Simulation summary

r²SCAN predicts that substitutional Cl on the Cu sublattice at the (211) twin boundary of θ-CuAl$_2$ (solute concentration per unit boundary area: 1.36 nm⁻²) (remark: not checked against measurements; may include another fault beside the boundary) has a lowest segregation energy relative to the same kind of site in bulk CuAl$_2$ (negative if bound) of -0.63 eV.